Computed values

r2SCAN with HSE06 band edges predicts that a vanadium-for-gallium substitution in Al3GaP4 (P-43m, No. 215) (ordered alloy) (remark: less sure for a partly filled d or f shell; this method missed its lab check) has a charge-state transition level (+/0) referenced to the VBM of 0.32 eV, a charge-state transition level (+/0) under the CBM of 1.99 eV, a charge-state transition level (0/-) referenced to the VBM of 2.03 eV and a charge-state transition level (0/-) under the CBM of 0.28 eV. DFT-r2SCAN gives a suspended (111)-oriented film, 1.19 nm in thickness, of Au (Fm-3m, No. 225) (thickness: 5 atomic layers, adsorbate: H (ordered, top side only), coverage: 6.8 atoms/nm²) (remark: the adsorbed layer is unstable against desorbing as molecules) an electronic density of states D(E_F) per atom of the conducting material of 0.287 states/(eV atom). HISS predicts that the vacancy–zinc complex (V(Ga)–Zn(Ga)) in ZnGaInO4 (P2/m, No. 10) (cation-ordered structure, total magnetic moment 2 μB for q = 0 and 1 μB for q = -1) (remark: one vibration describes it poorly; such values missed their lab check) has a mean number of phonons emitted (Huang–Rhys factor) on relaxing in charge state 0 from the charge -1 geometry of 87, an effective vibrational quantum ħΩ at charge 0 along the generalized coordinate Q between charge states 0 and -1 of 18 meV, a mean number of phonons emitted (Huang–Rhys factor) on relaxing in charge state -1 from the charge 0 geometry of 54 and an effective vibrational quantum ħΩ at charge -1 along the generalized coordinate Q between charge states 0 and -1 of 32 meV. HSE06 on r2SCAN geometries gives an O atom (bonded to 3 In; to 4 In without the defect; 3.24 Å from the defect) at an O vacancy with one H 3.5 Å away (charge -1; as H on metal; the missing O was bonded to 2 In and 1 Ga; the metals nearest to the vacant site are In at 1.7 Å, In at 1.8 Å, In at 2.1 Å, In at 3.0 Å and In at 3.6 Å) in amorphous In-Ga-Zn oxide (In:Ga:Zn = 4:1:1) (remark: such values missed their lab check; a learned potential made the glass; it may ionize in a larger cell; metals trap two of the electrons, and in HSE06 such forms are almost never as stable as charge +1) an oxygen-17 quadrupolar coupling C_Q of 4.68 MHz. HSE06 on r2SCAN geometries gives an O atom (bonded to 2 In and 1 Zn; 3.78 Å from the defect) at interstitial H (charge -1; as a hydroxyl; nearest metals Zn at 2.3 Å, Ga at 2.5 Å, In at 2.7 Å, In at 3.0 Å and Ga at 3.1 Å) in amorphous In-Ga-Zn-O (In:Ga:Zn = 2:3:1) (remark: such values missed their lab check; a learned potential made the glass; it may ionize in a larger cell; metals trap two of the electrons, and in HSE06 such forms are almost never as stable as charge +1; includes a lasting rearrangement of the glass) an oxygen-17 quadrupolar coupling C_Q of 4.67 MHz. HSE06 ΔSCF predicts that an O atom (bonded to 2 Al at 1.84 to 1.87 Å and 1 Ga at 1.85 Å; 3.0 Å from the defect's centre; 0.8 Å into the amorphous Al2O3 from the interface at the Ga face (0001) of Al0.25Ga0.75N) at a Ga dangling bond (backed by three N) with added OH (charge 0; 0.3 Å into the amorphous Al2O3 from the interface at the Ga face (0001) of Al0.25Ga0.75N) in a stack of Al2O3-on-Al0.25Ga0.75N heterostructure with (0001) substrate orientation (remark: atoms' shifts narrowly missed their lab check; one small model of the interface; the glass has partly ordered) has a ΔBE(O 1s) vs. the interior mean of defect-free amorphous Al2O3 of -0.26 eV. optB86b-vdW on r2SCAN geometries predicts that a scandium-for-nickel substitution (Sc(Ni)) in Al3Ni2 (P-3m1, No. 164) (remark: not checked against measurements; may not be converged with the cell's size) has a Sc impurity formation energy, referenced to bulk Sc and bulk Ni of 3.21 eV. DFT-r2SCAN gives diffusion of the pair of substitutional Si and a vacancy on Cu sites along the (101)[010] symmetric tilt grain boundary in θ-CuAl2 (remark: not checked against measurements; a path might leave an antisite behind; a lower structure of the clean boundary exists; a lower path may exist) an activation energy for migration along [010] of 1.38 eV, an activation energy for migration along [-101] of 1.38 eV, an excess migration barrier over bulk for the easiest direction of 0.32 eV and a migration barrier in the easiest direction minus the bulk's, plus the segregation energy of 0.30 eV. DFT-r2SCAN gives manganese on Sc sites in the Al3Sc(111) / Ta-terminated WC-type TaN(0001) coincidence interface (Γ = 1/0.87 atoms/nm², 1:4 interface supercell, twisted by 0°, TaN lattice strained -1.6% and -1.6%) (remark: not checked against measurements; an idealized interface, with no sites tried inside the TaN; the host has moments that may be an artifact; the conductor would break within itself first) an E_seg^FS, substitutional solute from bulk Al3Sc to the Al3Sc fracture surface (negative = bound) of -0.54 eV. r2SCAN on HSE06 geometries gives a rhodium-for-germanium substitution (Rh(Ge)) in tetragonal GeO2 (charge 0, spin 1/2, about D2h symmetry, nucleus: Ge with 6 O at 1.86 to 1.92 Å, 2.9 Å from the atom with the most spin, mean of 2 alike) (remark: the isotropic part lacks core polarization) an isotropic component of the germanium-73 hyperfine tensor of 3.18 MHz and an anisotropic ⁷³Ge hyperfine coupling constant b (A∥ = a + 2b) of -0.07 MHz. r2SCAN ΔSCF on r2SCAN+rVV10 geometries predicts that a surface Si atom (bonded to F and 3 O, and to N of the adsorbate; 0.9 Å below the adsorbate-free surface's top heavy atom) beside intact adsorbed NMe3 on SiO2 (amorphous, 4.1 surface F per nm²) (adsorbate coverage of 0.69 per nm²) (remark: its lab check passed, but had no case like this; one small patch, and a learned potential made the glass; the surface is metastable, as it has a lower form) has a binding energy E_b of the silicon 2p3/2 level with respect to the vacuum level of the surface without adsorbates (calibrated to one measured line) of 109.62 eV, a ΔBE(Si 2p3/2) vs. the substrate peak of 0.11 eV, a Si 2p3/2 initial-state shift vs. the substrate line of 0.21 eV and a final-state component of the Si 2p3/2 CLS (referenced to the substrate line) of -0.10 eV. PBEsol on r2SCAN geometries predicts that an interstitial vanadium atom in MoN (Pnma, No. 62) (remark: not checked against measurements; the perfect host can distort, which makes this less sure) has a V defect formation energy (reference: elemental bulk V) of 4.75 eV. r2SCAN with a full core hole predicts that an O atom (neighbours Zn at 1.96 Å (which has 3 O), Zn at 2.00 Å (4 O), In at 2.16 Å (5 O), In at 2.20 Å (4 O); 2.58 Å from the defect) at an O vacancy (charge 0; the missing O was bonded to 2 In and 1 Zn; nearest metals In at 1.8 Å, Zn at 2.0 Å, In at 2.1 Å, In at 3.5 Å and Ga at 3.5 Å) in amorphous In-Ga-Zn oxide (In:Ga:Zn = 4:2:3) (1 eV broadening, energy scale calibrated to ZnO's measured peak) (remark: not checked against measurements; a learned potential made the glass) has an oxygen K-edge photoabsorption cross section at peak 1 of 3 of 0.80 Mb, a cross section at the 2nd of 3 maxima in the O K-edge NEXAFS of 0.90 Mb and an O K-edge XANES peak cross-section (peak 3 of 3) of 0.49 Mb. rev-vdW-DF2 predicts that an ordered monolayer of the alcohol C10H5F17O (R-OH → RO* + ½ H2, R = 1H,1H,2H,2H-perfluorodecyl) on bare Mo(110) substrate (Γ = 3.58 molecules nm⁻², 1/cell) has a gauche defect count of the molecular tails of 0 per cell, an average number of bonds to the surface of 3 per molecule and a bond length ⟨r(O_mol–Mo_surf)⟩ of 2.20 Å. LAK on r2SCAN geometries predicts that wz-CdS (P6_3mc) with 2.78% Al substitution on the Cd sublattice, 5.5×10²⁰ cm⁻³ (ordered neutral dopants, r2SCAN+rVV10 lattice parameters of the pristine host, spin-orbit coupling neglected) (remark: not checked against measurements) has a Fermi level position above the CBM of 0.875 eV. RPBE//rev-vdW-DF2 gives SiH3Cl(ads) → SiH2Cl(ads) + H(ads) on Si-terminated IrSi(011), axes b < a < c, at an F precoverage of 5.1 nm⁻² (surface cell area 1.57 nm²) (remark: not checked against measurements; it may split as it lands) a reaction energy for separately adsorbed reactants and products of -0.87 eV.